Simulation summary

B2GP-PLYP-D3(BJ)//ωB97X-D3(BJ) run on gas-phase dissociative ionization e⁻ + BH3(py) → BH2(py) + H⁺ + 2 e⁻, py: pyridine (remark: not checked against measurements) finished: thermochemical threshold Eth(0 K) = 16.62 eV
HSE06 ΔSCF on r2SCAN+rVV10 geometries run on silicon (100) surface (2×1) whose dimers each carry one hydrogen atom and one OH group, with all the groups on the same side of the row, C atom (bonded to 3 H and N; one of 10 alike) of intact adsorbed Ta(NMe2)5, adsorbed at a surface density of 0.85 × 10¹⁴ per cm² (remark: not checked against measurements) finished: core-level C 1s binding-energy shift (relative to C bonded to 3 H and N in gaseous Ta(NMe2)5) = -0.89 eV
r2SCAN+rVV10 run on HCl-treated amorphous HfO2 (bare before treatment, 5.0 HCl/nm² adsorbed), lateral cell area of 1.20 nm² (remark: a rebuilt layer, which a real surface needn't reach; from a provisional projection; one patch of a glass that a learned potential made) finished: average Hf-O back-bond ICOHP before surface modification (bonds that stay intact, surface Hf that receives 1 added Cl) = -5.31 eV, final-state average ICOHP of the unbroken back bonds to O of surface Hf atoms having 1 added Cl neighbors = -4.49 eV
ωB97X-D3(BJ) run on gaseous NiF2⁻, doublet, anion of: nickel difluoride finished: harmonic frequency ω_1 (of 4 modes, lowest first) = 136 1/cm, harmonic frequency ω_2 (of 4 modes, lowest first) = 190 1/cm, harmonic frequency ω_3 (of 4 modes, lowest first) = 472 1/cm, harmonic frequency ω_4 (of 4 modes, lowest first) = 599 1/cm